| crystal | symmetry | system | functional | result | experiment |
|---|---|---|---|---|---|
| MoRu | P4/mmm | - | PET-OMAD-S (machine-learned potential) | frequency of the lowest Γ-point optical mode (negative values denote imaginary frequencies) 148.8 cm-1 | - |
| Ga4SbAs3 | P-43m | - | GFN1-xTB (tight binding) | frequency of the lowest Γ-point optical mode (negative values denote imaginary frequencies) 48.26 cm-1 | - |
| BaSiSO6 | No. 216 | - | MACE-MPA-0 (machine-learned potential) | frequency of the lowest Γ-point optical mode (negative values denote imaginary frequencies) -395.7 cm-1 | - |
| GeSSe | - | sheet, uniaxial strain ε_yy = +2.4%, y in-plane and ⊥ shortest lattice vector | GGA-PBE | frequency of the lowest Γ-point optical mode (negative values denote imaginary frequencies) 111.2 cm-1 | - |
| Pb2SSe | No. 59 | pressure: 1.5 GPa | rVV10 | frequency of the lowest Γ-point optical mode (negative values denote imaginary frequencies) 26.87 cm-1 | - |
| Fe-Ni compound FeNi2 | No. 139 | - | PET-OMat-S (machine-learned potential) | frequency of the lowest Γ-point optical mode (negative values denote imaginary frequencies) 174.5 cm-1 | - |
| PtSe (platinum selenide) | - | sheet, fixed PtTe cell | GGA-PBEsol | frequency of the lowest Γ-point optical mode (negative values denote imaginary frequencies) 102.6 cm-1 | - |
| GaAl2Sb3 | P3m1 | - | PET-OMAD-S+D3(BJ) (machine-learned potential) | frequency of the lowest Γ-point optical mode (negative values denote imaginary frequencies) 41.83 cm-1 | - |
| Ta2WMoP4 | P3m1 | - | SevenNet-l3i5 (machine-learned potential) | frequency of the lowest Γ-point optical mode (negative values denote imaginary frequencies) 82.71 cm-1 | - |
| Au-Ag-Pd-Sn compound Au4AgPdSn2 | No. 160 | - | PET-OMat-S (machine-learned potential) | frequency of the lowest Γ-point optical mode (negative values denote imaginary frequencies) 20.03 cm-1 | - |
| HfSSe | No. 12 | +2.25% [010]/[001] shear strain | r2SCAN+rVV10 | frequency of the lowest Γ-point optical mode (negative values denote imaginary frequencies) 56.26 cm-1 | - |
| AgInAsCl | No. 156 | -2% (0001) biaxial strain | PET-MAD-S 1.6 (machine-learned potential) | frequency of the lowest Γ-point optical mode (negative values denote imaginary frequencies) 22.69 cm-1 | - |
| HfMoN2 (hafnium molybdenum nitride) | No. 187 | - | PET-OMat-S (machine-learned potential) | frequency of the lowest Γ-point optical mode (negative values denote imaginary frequencies) 154.1 cm-1 | - |
| Na12In2CuAgO8 | No. 38 | - | MACE-MPA-0 (machine-learned potential) | frequency of the lowest Γ-point optical mode (negative values denote imaginary frequencies) 35.32 cm-1 | - |
| zinc blende AlAs | - | ε_[111] = -1%, uniaxial | GGA-PBE | frequency of the lowest Γ-point optical mode (negative values denote imaginary frequencies) 347.4 cm-1; direction-averaged optical dielectric constant 9.502 | unstrained AlAs (F-43m): electronic permittivity 8.16 (300 K) |
| natrite (Na2CO3) | - | -2.4% (001) biaxial strain | GGA-PBE | frequency of the lowest Γ-point optical mode (negative values denote imaginary frequencies) -82.44 cm-1; direction-averaged optical dielectric constant 2.333; directionally averaged long-wavelength refractive index 1.527 | unstrained Na2CO3 (C2/m): refractive index 1.535 (powder) |
| Cd2Hg2S3Se | No. 156 | -2% (10-10) biaxial strain | Stillinger-Weber (force field) | frequency of the lowest Γ-point optical mode (negative values denote imaginary frequencies) 43.17 cm-1 | - |
| Sc5Y2N7 (scandium yttrium nitride) | No. 12 | - | PET-OMAD-S (machine-learned potential) | frequency of the lowest Γ-point optical mode (negative values denote imaginary frequencies) 155.4 cm-1 | - |
| Li2PbGeSe4 | No. 82 | - | PET-MAD-S 1.6 (machine-learned potential) | frequency of the lowest Γ-point optical mode (negative values denote imaginary frequencies) 36.32 cm-1 | - |
| WCrS2Se2 | No. 156 | -1% (0001) biaxial strain | PBE+D3(BJ) | frequency of the lowest Γ-point optical mode (negative values denote imaginary frequencies) 32.11 cm-1 | - |
| Al12P6BiSb4As | No. 8 | - | MACE-MPA-0 (machine-learned potential) | frequency of the lowest Γ-point optical mode (negative values denote imaginary frequencies) 64.34 cm-1 | - |
| BiRuTi2O6 (bismuth ruthenium titanium oxide) | No. 146 | - | PET-OMat-S (machine-learned potential) | frequency of the lowest Γ-point optical mode (negative values denote imaginary frequencies) 65.95 cm-1 | - |
| GaTaO4 (gallium tantalum oxide) | No. 13 | fixed InTaO4 cell | GGA-PBEsol | frequency of the lowest Γ-point optical mode (negative values denote imaginary frequencies) 27.73 cm-1; direction-averaged optical dielectric constant 5.356; directionally averaged long-wavelength refractive index 2.314 | - |
| β-LiAl | Fd-3m | +1% biaxial strain in the (111) plane | GGA-PBE | frequency of the lowest Γ-point optical mode (negative values denote imaginary frequencies) 261.4 cm-1 | - |
| BiTlSe2 (bismuth thallium selenide) | No. 166 | - | PET-OMat-S (machine-learned potential) | frequency of the lowest Γ-point optical mode (negative values denote imaginary frequencies) 38.42 cm-1 | - |
| ScZnInO4 (scandium zinc indium oxide) | No. 160 | ε_[11-20] = -2.4%, uniaxial | SevenNet-l3i5+D3(BJ) (machine-learned potential) | frequency of the lowest Γ-point optical mode (negative values denote imaginary frequencies) 75.42 cm-1 | - |
| CdZnSe2 (cadmium zinc selenide) | No. 156 | - | PBE+D3 | frequency of the lowest Γ-point optical mode (negative values denote imaginary frequencies) 38.06 cm-1 | - |
| Al4GaN5 | R3m | - | PET-MAD-S 1.6+D3(BJ) (machine-learned potential) | frequency of the lowest Γ-point optical mode (negative values denote imaginary frequencies) 116.0 cm-1 | - |
| AgCuCl2 (silver copper chloride) | No. 156 | fixed AgCuBr2 cell | LDA | frequency of the lowest Γ-point optical mode (negative values denote imaginary frequencies) 32.42 cm-1 | - |
| NaBiO3 (sodium bismuth oxide) | No. 12 | - | SevenNet-0 (machine-learned potential) | frequency of the lowest Γ-point optical mode (negative values denote imaginary frequencies) 88.40 cm-1 | - |
| GeSi5N8 | No. 6 | -2.4% (100) biaxial strain | GGA-PBEsol | frequency of the lowest Γ-point optical mode (negative values denote imaginary frequencies) 146.6 cm-1; direction-averaged optical dielectric constant 4.406; directionally averaged long-wavelength refractive index 2.099 | - |
| SrPbZrTiO6 | No. 99 | - | MACE-MPA-0 (machine-learned potential) | frequency of the lowest Γ-point optical mode (negative values denote imaginary frequencies) -65.75 cm-1 | - |